First-principles data

Compound & Case & Method & Remark & Result \\
\hline
C54 titanium disilicide & S$_{\mathrm{Si}}$ & PBEsol & not checked against measurements & lowest principal elastic dipole moment (positive sign: defect expands the lattice) -3.5 eV; intermediate eigenvalue of the elastic dipole tensor (positive for lattice expansion) -1.0 eV; elastic dipole tensor, max. principal value (> 0 for expansion) 0.0 eV \\
beryllium- and germanium-codoped wurtzite GaN, with 8.33% and 8.33% of cation sites occupied, respectively & fully relaxed, single Ga$_{40}$Be$_4$Ge$_4$N$_{48}$ SQS, single domain & r2SCAN+rVV10 & - & clamped-ion contribution to the piezoelectric constant e33 -0.84 C/m²; ion-relaxation contribution to e33 1.51 C/m²; frozen-ion elastic constant C33 472 GPa \\